Relaxed structures from a DFT study of interstitial F near the interface of amorphous HfO2 on amorphous InGaZn4O7

They can include metastable forms and reference structures, such as a clean host or a free molecule. Learned potentials proposed many of the starting structures, and made any amorphous part.

A periodic cell (FGa11Hf40In11O157Zn44, charge -1), relaxed in r2SCAN:
264
Lattice="11 0 0 0 11 0 0 0 26.5684" pbc="T T T"
O 3.175 6.435 0.365
O 0.145 7.118 0.7
In 1.576 2.667 0.814
O 6.69 8.974 0.865
Zn 2.837 8.377 0.984
O 9.786 9.546 1.027
Zn 0.093 10.971 1.008
Zn 7.395 7.16 1.134
O 1.89 10.067 1.083
Zn 5.953 1.835 1.379
O 1.455 4.616 1.41
O 6.253 5.579 1.381
O 5.212 0.015 1.496
In 7.96 10.505 1.545
Zn 4.426 6.023 1.818
Zn 3.323 0.095 1.986
O 10.893 1.696 2.016
Zn 10.202 7.921 2.236
O 7.818 1.44 2.32
O 2.65 1.887 2.443
Zn 5.51 9.222 2.475
O 5.427 3.22 2.617
O 4.157 7.894 2.589
O 8.904 4.141 2.716
Zn 6.93 4.364 2.738
Ga 9.304 2.376 2.781
O 8.441 7.297 2.834
Zn 1.479 5.237 3.193
O 3.481 5.51 3.548
O 7.032 9.96 3.56
Zn 1.004 1.871 3.695
In 3.734 3.26 3.718
O 0.108 6.49 3.725
O 3.97 10.554 3.89
O 10.303 9.163 3.976
In 9.016 5.726 4.155
Zn 5.753 0.264 4.335
Ga 3.731 7.223 4.32
O 1.717 3.578 4.398
O 9.96 1.865 4.516
Zn 8.198 8.702 4.462
O 2.219 8.352 4.596
O 7.065 4.87 4.658
Zn 10.138 10.937 4.715
Ga 0.435 7.932 4.829
O 4.959 2.061 5.046
O 1.298 0.33 5.069
Ga 2.76 10.064 5.131
Zn 6.309 3.354 5.488
O 5.072 7.47 5.536
O 8.22 7.207 5.701
Zn 0.955 4.644 5.914
O 9.968 4.931 5.888
Zn 9.507 3.036 6.101
Zn 6.464 6.161 6.072
O 8.877 10.401 6.099
O 6 10.85 6.33
O 2.183 5.982 6.483
Ga 1.16 1.331 6.646
O 0.03 7.915 6.609
O 7.723 2.409 6.733
Zn 5.345 8.991 6.727
Zn 4.629 1.246 6.768
O 3.375 9.638 6.841
Ga 7.655 0.494 6.933
O 0.398 2.955 6.923
O 5.321 4.543 6.884
In 9.414 6.549 7.344
O 2.814 1.179 7.444
Zn 10.137 9.546 7.369
Zn 3.638 5.229 7.485
O 0.116 0.24 7.711
Zn 1.81 7.461 7.714
O 7.611 5.494 8.004
O 6.304 8.312 8.326
In 6.556 3.634 8.418
Ga 2.651 10.425 8.45
O 5.223 1.992 8.486
O 7.676 0.235 8.744
Zn 0.629 3.871 8.71
O 10.689 5.573 8.737
O 9.371 8.373 8.767
O 1.472 9.026 8.839
O 2.584 4.095 8.929
O 3.482 6.851 8.888
Zn 3.295 2.31 9.213
Ga 0.225 0.894 9.445
Zn 4.604 8.328 9.449
Zn 5.718 0.533 9.638
In 6.707 6.429 9.622
O 4.183 10.223 9.589
O 2.019 0.706 9.847
O 10.669 2.57 9.804
In 7.673 9.314 9.808
O 5.343 4.843 10.041
In 10.94 8.924 10.326
Zn 8.257 1.306 10.438
O 7.361 3.072 10.4
O 10.084 10.857 10.394
In 3.293 5.458 10.471
Ga 10.262 5.887 10.476
O 8.413 6.089 10.886
O 6.032 7.97 10.857
O 4.074 2.04 11.029
O 0.523 7.082 11.072
O 6.878 10.954 11.098
Zn 5.572 3.297 11.368
O 8.919 8.841 11.507
In 3.306 10.926 11.531
Zn 8.395 4.228 11.632
O 10.398 4.51 11.715
Zn 10.746 2.584 11.772
O 1.558 9.73 11.918
O 2.263 4.541 12.074
O 3.7 6.84 12.113
Zn 2.044 7.894 12.198
O 9.064 1.553 12.309
Zn 9.4 10.586 12.277
Zn 2.727 2.61 12.383
Zn 8.289 7.36 12.559
Ga 5.149 7.904 12.6
O 4.699 9.693 12.584
O 1.001 1.747 12.943
Zn 6.365 10.738 12.958
Zn 0.547 5.392 13.076
O 5.118 3.969 13.152
O 3.689 0.883 13.449
O 6.54 6.984 13.419
O 8.148 4.051 13.546
Zn 3.454 5.067 13.615
Zn 1.031 10.792 13.694
O 6.52 1.577 13.782
O 1.373 7.051 13.796
Ga 8.255 2.224 13.894
O 9.54 6.608 13.864
O 10.194 9.907 13.903
Zn 6.449 5.041 13.974
O 7.162 9.553 14.29
O 2.918 3.147 14.364
Zn 10.728 8.053 14.374
O 10.909 4.191 14.604
Zn 4.061 10.213 14.61
Hf 4.778 2.195 14.673
O 4.511 8.157 14.721
O 2.175 9.648 14.865
Hf 1.102 2.608 14.966
O 9.325 1.474 15.192
Hf 9.252 5.182 15.308
O 3.1 5.699 15.431
Hf 2.573 7.655 15.448
Hf 8.738 10.263 15.409
O 0.968 0.769 15.595
O 7.242 5.838 15.595
Hf 6.497 7.799 15.557
O 4.743 0.644 16.007
O 5.076 3.721 16.018
O 8.446 8.293 16.136
O 8.168 3.685 16.204
O 0.635 7.908 16.178
O 7.522 0.424 16.547
O 10.224 9.933 16.692
O 1.829 3.209 16.762
Hf 1.292 10.188 16.871
O 5.412 6.565 17.038
O 5.858 9.08 17.026
Hf 3.36 4.565 17.112
O 9.784 5.963 17.055
O 2.904 8.737 17.183
Hf 8.721 2.015 17.254
Hf 6.611 4.693 17.378
Hf 10.086 7.947 17.532
Hf 5.822 0.044 17.666
O 10.256 3.448 18.015
O 1.924 0.6 18.102
Hf 4.471 7.907 18.225
O 10.126 0.966 18.347
O 7.248 2.851 18.341
O 2.978 6.202 18.277
Hf 0.894 2.224 18.495
O 4.89 4.255 18.457
O 7.714 5.78 18.726
O 0.384 9.27 18.678
O 7.481 0.279 19.026
O 8.744 8.562 19
O 4.649 9.892 18.954
O 2.307 3.769 19.104
Hf 9.618 5.081 19.14
O 0.218 6.651 19.141
O 5.074 1.457 19.157
Hf 9.292 10.535 19.64
O 5.583 7.495 19.893
Hf 4.174 3.183 20.017
Hf 1.838 5.641 20.021
Hf 7.22 2.001 20.342
O 8.695 3.608 20.36
Hf 7.621 7.5 20.403
Hf 1.123 8.848 20.442
O 0.659 1.962 20.5
O 2.768 7.551 20.605
Hf 4.399 10.987 20.572
O 0.017 4.603 20.708
O 2.443 10.309 20.796
O 8.979 1.109 20.909
O 9.134 6.362 20.896
O 5.833 3.335 21.079
O 3.514 4.861 21.102
O 10.857 10.356 21.077
O 3.359 1.674 21.175
F 6.642 5.64 21.307
O 8.277 9.454 21.322
O 6.183 0.551 21.445
Hf 10.071 2.746 21.531
Hf 4.66 7.42 21.763
O 4.865 9.454 21.828
Hf 1.635 0.817 21.952
O 0.068 7.925 21.997
O 1.486 5.91 22.272
O 6.721 7.826 22.339
Hf 10.308 5.891 22.437
Hf 6.72 9.994 22.639
O 7.743 2.656 22.657
Hf 6.511 4.237 22.838
O 1.701 3.097 22.86
O 10.833 1.202 22.984
Hf 10.036 10.082 23.008
Hf 2.989 4.575 23.052
O 10.29 3.963 23.183
O 4.819 5.928 23.177
O 1.296 9.801 23.199
O 3.52 8.038 23.442
O 8.306 0.023 23.515
O 4.672 3.4 23.526
O 8.285 5.647 23.458
Hf 1.547 7.712 23.476
O 2.468 0.915 23.858
O 9.139 8.441 23.905
O 5.703 0.672 24.302
Hf 7.495 7.308 24.369
Hf 0.505 2.57 24.507
O 10.973 6.661 24.462
O 6.345 9.043 24.514
Hf 7.712 1.615 24.615
O 2.512 5.868 24.602
Hf 4.088 1.962 24.869
O 7.189 3.711 24.903
Zn 9.134 4.248 24.877
O 10.666 10.135 25.046
O 9.509 2.203 25.103
Hf 4.191 7.03 25.119
Hf 1.843 10.483 25.22
O 6.008 6.301 25.427
O 1.57 8.391 25.437
O 2.43 3.149 25.462
O 0.011 4.207 25.731
Hf 10.25 8.283 25.746
O 3.677 0.233 25.936
Hf 5.559 10.285 25.993
O 0.888 1.118 26.091
O 8.545 7.221 26.111
O 4.258 8.706 26.19
O 7.308 0.482 26.318
Zn 6.06 4.468 26.299
Hf 1.211 5.745 26.283
O 5.138 2.743 26.398

A periodic cell (FGa11Hf40In11O157Zn44, net moment 1 μB), relaxed in r2SCAN:
264
Lattice="11 0 0 0 11 0 0 0 26.5684" pbc="T T T"
O 4.413 8.613 0.137
O 10.957 7.127 0.57
O 2.961 6.485 0.661
In 1.477 2.535 0.837
O 6.79 8.978 0.914
O 9.729 9.51 0.878
Zn 0.171 10.795 1.05
Zn 7.348 7.115 1.118
O 6.182 5.555 1.316
Zn 5.909 1.802 1.43
Zn 2.871 8.375 1.437
O 1.305 4.493 1.481
O 1.875 9.972 1.488
O 5.183 10.986 1.524
In 8.002 10.524 1.585
O 10.866 1.587 2.02
Zn 4.431 6.023 1.965
Zn 3.337 0.072 2.147
Zn 10.173 7.941 2.184
O 7.807 1.455 2.31
O 2.634 1.872 2.468
Zn 5.55 9.152 2.498
O 5.409 3.249 2.587
O 8.906 4.138 2.68
Zn 6.931 4.376 2.698
Ga 9.308 2.373 2.772
O 8.43 7.269 2.789
O 4.253 7.812 2.871
Zn 1.477 5.189 3.224
O 3.459 5.433 3.614
O 7.057 9.97 3.578
Zn 0.995 1.852 3.706
In 3.739 3.226 3.734
O 0.119 6.516 3.661
O 10.269 9.186 3.911
O 3.998 10.594 4.005
In 9.049 5.723 4.125
Zn 5.796 0.254 4.37
O 1.725 3.534 4.445
O 9.965 1.89 4.513
Zn 8.215 8.701 4.452
O 7.094 4.897 4.626
Ga 3.638 7.066 4.589
O 2.201 8.363 4.572
Zn 10.149 10.954 4.713
Ga 0.414 7.967 4.768
O 5.032 2.074 5.03
O 1.279 0.312 5.083
Ga 2.746 10.044 5.161
Zn 6.367 3.377 5.471
O 8.278 7.213 5.674
O 5.056 7.395 5.712
Zn 1.049 4.701 5.918
O 10.05 4.973 5.867
Zn 9.565 3.08 6.101
Zn 6.532 6.157 6.098
O 8.902 10.409 6.099
O 2.375 6.101 6.276
O 6.015 10.861 6.375
Ga 1.188 1.367 6.631
O 0.096 7.952 6.573
O 7.771 2.437 6.728
Zn 5.371 9.003 6.734
Zn 4.675 1.313 6.76
Ga 7.695 0.52 6.926
O 0.461 3.007 6.926
O 5.351 4.518 6.878
O 3.303 9.514 6.879
In 9.471 6.589 7.326
O 2.855 1.152 7.399
Zn 10.201 9.579 7.361
Zn 3.709 5.31 7.479
Zn 1.99 7.667 7.549
O 0.119 0.304 7.7
O 7.63 5.54 7.971
O 6.353 8.36 8.337
In 6.584 3.666 8.413
O 5.232 2.031 8.496
Ga 2.664 10.475 8.458
O 7.715 0.286 8.738
Zn 0.649 3.901 8.717
O 10.702 5.593 8.729
O 9.41 8.403 8.744
O 3.501 6.91 8.842
O 1.474 9.094 8.839
O 2.61 4.163 8.889
Zn 3.321 2.373 9.202
Ga 0.241 0.942 9.433
Zn 4.633 8.376 9.436
Zn 5.749 0.552 9.6
In 6.733 6.478 9.601
O 4.197 10.269 9.586
O 2.044 0.789 9.829
O 10.666 2.611 9.796
In 7.714 9.358 9.786
O 5.349 4.91 10.038
In 10.958 8.953 10.308
Zn 8.261 1.363 10.423
O 7.356 3.127 10.398
O 10.118 10.891 10.383
In 3.295 5.531 10.454
Ga 10.286 5.931 10.462
O 6.045 8.018 10.843
O 8.433 6.14 10.865
O 4.063 2.123 11.043
O 0.533 7.124 11.094
O 6.893 10.995 11.073
Zn 5.563 3.373 11.373
In 3.326 -0.001 11.52
O 8.944 8.883 11.483
Zn 8.409 4.28 11.606
O 10.408 4.555 11.705
Zn 10.734 2.628 11.758
O 1.596 9.792 11.929
O 2.27 4.628 12.071
O 3.713 6.908 12.095
Zn 2.061 7.951 12.198
Zn 9.43 10.635 12.243
O 9.058 1.596 12.29
Zn 2.696 2.697 12.359
Zn 8.324 7.405 12.537
Ga 5.168 7.967 12.559
O 4.709 9.759 12.593
O 0.993 1.81 12.935
Zn 6.382 10.805 12.922
Zn 0.533 5.452 13.069
O 5.106 4.038 13.185
O 6.562 7.049 13.388
O 3.661 0.942 13.453
O 8.162 4.109 13.521
Zn 3.421 5.125 13.664
Zn 1.073 10.829 13.683
O 6.508 1.645 13.754
O 1.414 7.088 13.808
Ga 8.248 2.285 13.868
Zn 6.477 5.109 13.923
O 9.566 6.652 13.859
O 10.23 9.949 13.859
O 7.187 9.604 14.223
O 2.886 3.223 14.352
Zn 10.755 8.101 14.352
Hf 4.753 2.245 14.637
O 10.914 4.252 14.616
Zn 4.094 10.264 14.595
O 4.521 8.181 14.713
Hf 1.072 2.641 14.942
O 2.223 9.706 14.906
O 9.346 1.543 15.153
Hf 9.256 5.232 15.319
Hf 8.749 10.349 15.325
Hf 2.595 7.708 15.448
Hf 6.527 7.847 15.485
O 0.967 0.798 15.56
O 3.084 5.739 15.557
O 7.249 5.881 15.557
O 4.741 0.708 15.991
O 4.972 3.709 16.083
O 8.459 8.373 16.075
O 8.147 3.732 16.19
O 0.653 7.994 16.178
O 7.51 0.492 16.452
O 10.219 10.017 16.614
O 1.843 3.175 16.767
O 5.899 9.199 16.935
Hf 1.289 10.256 16.861
O 9.747 6.089 17.047
O 5.495 6.662 17.012
Hf 3.352 4.483 17.129
Hf 8.713 2.054 17.236
O 2.92 8.694 17.247
Hf 6.632 4.758 17.401
Hf 10.048 8.071 17.447
Hf 5.87 0.175 17.629
O 10.185 3.424 17.961
O 1.948 0.671 18.068
Hf 4.636 8.07 18.144
O 10.183 1.005 18.287
O 7.215 2.881 18.312
O 0.815 5.29 18.366
F 3.199 6.258 18.378
Hf 0.912 2.274 18.495
O 4.904 4.34 18.509
O 7.765 5.781 18.712
O 0.307 9.428 18.653
O 7.571 0.378 18.928
O 8.711 8.685 18.901
O 4.835 9.951 18.957
Hf 9.727 5.083 19.105
O 5.108 1.523 19.2
O 2.438 3.706 19.176
O 0.209 7.011 19.476
Hf 9.397 10.604 19.566
O 5.663 7.437 19.824
Hf 4.243 3.238 20.099
Hf 1.763 5.595 20.158
Hf 7.264 2.013 20.307
O 8.739 3.582 20.307
Hf 7.696 7.662 20.313
Hf 1.085 8.774 20.385
O 0.648 2.003 20.514
O 2.733 7.52 20.623
O 2.436 10.328 20.559
Hf 4.389 10.996 20.568
O 10.95 4.666 20.808
O 9.005 1.091 20.875
O 8.981 6.358 20.958
O 5.967 3.445 21.106
O 10.907 10.348 21.063
O 3.381 1.68 21.215
O 3.538 4.952 21.207
O 8.375 9.496 21.289
O 6.211 0.516 21.411
Hf 10.023 2.729 21.595
Hf 4.682 7.374 21.657
Hf 1.612 0.727 21.842
O 4.733 9.442 21.871
O 10.961 7.992 22.1
O 6.719 7.972 22.164
O 1.39 5.92 22.363
Hf 10.199 5.899 22.507
O 5.733 5.876 22.627
O 7.895 2.557 22.665
Hf 6.622 10.026 22.699
O 1.722 3.226 22.94
Hf 9.912 9.871 22.851
O 10.861 1.132 22.961
Hf 6.556 4.077 22.984
O 1.663 9.719 23.01
O 10.297 3.937 23.237
Hf 2.947 4.647 23.161
O 3.582 7.303 23.366
O 8.267 5.483 23.464
Hf 1.546 7.705 23.476
O 4.635 3.473 23.629
O 8.295 10.881 23.559
O 2.388 0.989 23.791
O 8.847 8.261 23.791
Hf 7.112 7.083 24.104
O 5.739 0.602 24.228
Hf 0.546 2.462 24.497
O 10.965 6.718 24.516
O 6.066 8.896 24.502
Hf 7.77 1.5 24.652
O 10.796 9.675 24.746
Hf 4.081 1.877 24.854
Zn 9.147 4.124 24.929
O 2.469 5.682 24.866
O 7.193 3.564 24.986
Hf 1.856 10.428 25.006
O 9.556 2.079 25.124
O 5.606 6.105 25.249
O 2.156 8.41 25.299
Hf 3.922 7.162 25.471
O 2.409 2.924 25.569
Hf 9.854 8.105 25.655
O 3.679 0.022 25.774
O 10.997 4.097 25.767
O 8.19 7.01 25.922
O 0.838 0.886 26.056
Hf 5.575 10.183 26.062
O 7.297 0.391 26.316
Zn 5.916 4.399 26.272
O 5.109 2.608 26.388
Hf 1.095 5.658 26.407

A periodic cell (FGa11Hf40In11O157Zn44, net moment 1 μB), relaxed in r2SCAN:
264
Lattice="11 0 0 0 11 0 0 0 26.5684" pbc="T T T"
O 4.341 8.631 0.119
O 2.911 6.494 0.589
O 10.986 7.203 0.637
In 1.528 2.584 0.781
O 6.694 9.045 0.968
O 9.67 9.58 0.971
Zn 0.101 10.882 1.078
Zn 7.288 7.202 1.222
O 6.133 5.619 1.306
Zn 5.869 1.841 1.367
O 1.235 4.521 1.38
Zn 2.805 8.383 1.407
O 1.814 10.001 1.384
O 5.117 0.034 1.582
In 7.917 10.581 1.624
Zn 4.369 6.074 1.931
O 10.858 1.661 2.003
Zn 3.259 0.077 2.141
Zn 10.153 7.986 2.246
O 7.777 1.497 2.366
O 2.621 1.906 2.426
O 5.411 3.274 2.561
Zn 5.472 9.195 2.585
O 8.893 4.176 2.672
Zn 6.918 4.417 2.679
Ga 9.294 2.41 2.777
O 8.406 7.309 2.836
O 4.169 7.837 2.855
Zn 1.437 5.191 3.141
O 3.422 5.443 3.564
O 7.019 9.986 3.617
Zn 0.977 1.88 3.688
In 3.735 3.254 3.704
O 0.105 6.515 3.671
O 10.268 9.192 3.949
O 3.969 10.602 3.995
In 9.035 5.739 4.143
Zn 5.768 0.304 4.362
O 1.708 3.564 4.388
O 9.964 1.901 4.509
Zn 8.199 8.745 4.52
O 7.08 4.911 4.611
Ga 3.593 7.05 4.6
O 2.179 8.373 4.575
Zn 10.154 10.969 4.734
Ga 0.404 7.958 4.79
O 5.009 2.099 5.019
O 1.28 0.33 5.07
Ga 2.736 10.045 5.17
Zn 6.373 3.382 5.46
O 8.279 7.217 5.701
O 5.056 7.406 5.667
Zn 1.05 4.708 5.877
O 10.052 4.973 5.871
Zn 9.573 3.078 6.105
Zn 6.528 6.168 6.095
O 8.898 10.391 6.104
O 2.404 6.101 6.228
O 6.008 10.867 6.367
Ga 1.198 1.359 6.635
O 0.106 7.932 6.595
O 7.775 2.426 6.714
Zn 5.38 8.997 6.722
Zn 4.677 1.321 6.755
Ga 7.69 0.508 6.933
O 0.483 3.009 6.895
O 5.377 4.523 6.867
O 3.307 9.498 6.875
In 9.484 6.576 7.348
O 2.864 1.131 7.397
Zn 10.206 9.567 7.383
Zn 3.721 5.289 7.451
Zn 2.003 7.658 7.548
O 0.124 0.295 7.694
O 7.665 5.51 7.973
O 6.376 8.339 8.314
In 6.611 3.647 8.403
O 5.257 2.017 8.484
Ga 2.687 10.451 8.464
O 7.734 0.269 8.743
Zn 0.67 3.883 8.694
O 10.742 5.584 8.738
O 2.638 4.129 8.844
O 3.51 6.887 8.812
O 9.428 8.383 8.76
O 1.483 9.079 8.841
Zn 3.34 2.343 9.211
Ga 0.271 0.907 9.439
Zn 4.669 8.337 9.411
Zn 5.761 0.55 9.62
In 6.782 6.442 9.605
O 4.228 10.23 9.578
O 2.074 0.749 9.835
O 10.7 2.586 9.766
In 7.734 9.338 9.797
O 5.38 4.878 10.006
In 10.996 8.916 10.338
Zn 8.283 1.329 10.444
O 7.407 3.107 10.388
In 3.319 5.493 10.407
O 10.16 10.857 10.4
Ga 10.33 5.902 10.48
O 6.075 7.975 10.825
O 8.475 6.113 10.878
O 4.13 2.051 11.02
O 0.578 7.09 11.122
O 6.909 10.963 11.081
Zn 5.615 3.328 11.334
O 8.97 8.866 11.497
In 3.382 10.922 11.522
Zn 8.44 4.26 11.633
Zn 10.778 2.604 11.723
O 10.447 4.525 11.716
O 2.322 4.532 12.006
O 1.654 9.716 11.953
O 3.759 6.831 12.083
O 9.108 1.567 12.293
Zn 2.102 7.878 12.299
Zn 9.493 10.605 12.277
Zn 2.771 2.612 12.367
Ga 5.216 7.889 12.548
Zn 8.368 7.386 12.557
O 4.77 9.67 12.602
O 1.043 1.748 12.853
Zn 6.437 10.734 12.947
O 5.175 3.954 13.132
Zn 0.619 5.373 13.083
O 3.719 0.842 13.432
O 6.604 7.004 13.395
O 8.188 4.081 13.543
Zn 3.529 5.093 13.494
Zn 1.169 10.678 13.703
O 6.594 1.566 13.78
Ga 8.316 2.253 13.881
O 9.588 6.657 13.898
O 1.476 6.974 13.879
O 10.271 9.893 13.892
Zn 6.483 5.048 13.986
O 7.281 9.574 14.272
O 2.915 3.112 14.39
Zn 10.86 8.049 14.383
Hf 4.817 2.187 14.612
O 10.913 4.196 14.58
Zn 4.119 10.148 14.604
Hf 1.037 2.517 14.848
O 4.594 8.139 14.81
O 2.298 9.496 14.95
O 9.46 1.561 15.169
Hf 9.301 5.223 15.312
O 3.34 5.614 15.314
Hf 8.845 10.319 15.404
O 1.106 0.669 15.468
Hf 6.589 7.856 15.492
O 7.293 5.892 15.577
Hf 2.673 7.48 15.661
O 4.786 0.676 15.988
O 5.167 3.644 16
O 8.162 3.743 16.192
O 0.715 7.911 16.211
O 8.54 8.369 16.172
O 7.618 0.516 16.536
O 10.354 9.991 16.64
O 1.671 3.141 16.671
Hf 1.44 10.171 16.849
Hf 3.288 4.371 16.942
O 5.523 6.676 17.04
O 6.067 9.257 16.978
O 9.859 6.025 17.078
Hf 8.72 2.138 17.255
O 3.06 8.667 17.314
Hf 6.58 4.75 17.371
Hf 10.169 8.049 17.503
Hf 5.902 0.232 17.64
O 2.37 5.96 17.735
O 1.996 0.669 18.014
O 10.191 3.489 18.041
Hf 4.826 8.153 18.169
O 10.164 1.007 18.255
Hf 0.924 2.246 18.438
O 7.245 2.91 18.393
O 4.798 4.353 18.407
O 0.522 9.335 18.607
O 7.741 5.743 18.696
O 4.728 10.088 18.877
O 2.399 3.677 18.985
O 7.509 0.39 19.078
Hf 9.658 5.202 19.086
O 8.925 8.743 19.068
O 5.102 1.586 19.223
O 0.172 6.854 19.268
F 3.94 6.718 19.567
Hf 9.344 10.744 19.599
Hf 1.857 5.664 19.723
O 5.981 7.889 19.876
Hf 4.151 3.257 20.035
O 0.223 4.487 20.328
O 0.737 1.855 20.424
Hf 7.15 2.08 20.447
O 8.721 3.731 20.423
Hf 0.978 8.815 20.437
Hf 4.339 0.035 20.549
Hf 7.835 7.839 20.522
O 2.394 10.288 20.637
O 9.08 1.423 20.812
O 5.848 3.555 21.049
O 9.03 6.3 21.015
O 2.368 7.504 21.116
O 10.812 10.394 21.06
O 3.339 1.694 21.214
O 3.173 4.786 21.197
O 6.142 0.554 21.433
O 8.325 9.672 21.406
Hf 10.361 2.938 21.482
Hf 4.632 7.418 21.534
O 4.715 9.491 21.846
Hf 1.58 0.713 21.887
O 10.842 8.038 22.104
O 5.563 5.864 22.276
O 6.734 8.011 22.336
O 1.039 5.794 22.565
O 7.46 2.519 22.707
Hf 6.531 10.071 22.75
O 1.311 3.027 22.752
Hf 9.975 6.165 22.817
Hf 9.937 9.946 22.94
O 10.748 1.093 22.975
Hf 6.313 4.178 23.013
O 1.393 9.762 23.05
O 10.024 4.077 23.107
Hf 2.562 4.488 23.086
O 3.678 7.469 23.348
Hf 1.627 7.656 23.315
O 4.414 3.524 23.581
O 8.034 5.554 23.579
O 8.225 10.858 23.678
O 2.408 0.931 23.787
O 8.956 8.148 23.807
O 5.614 0.643 24.255
Hf 7.09 7.228 24.28
Hf 0.308 2.436 24.539
Hf 7.59 1.548 24.613
O 10.994 6.856 24.645
O 6.042 9.002 24.592
O 2.437 5.765 24.743
Hf 3.982 1.914 24.836
Zn 8.965 4.157 24.907
O 10.683 9.843 24.914
O 7.03 3.591 25.03
Hf 1.778 10.431 25.038
O 9.391 2.142 25.134
O 5.569 6.1 25.142
O 2.14 8.445 25.196
O 2.236 3.052 25.356
Hf 3.884 7.198 25.406
O 10.856 4.217 25.631
Hf 9.879 8.206 25.774
O 3.575 0.111 25.869
O 8.165 7.185 26.039
O 0.78 0.991 26.059
Hf 5.457 10.256 26.142
Zn 5.802 4.439 26.312
Hf 1.043 5.728 26.308
O 7.127 0.544 26.391
O 4.874 2.705 26.423
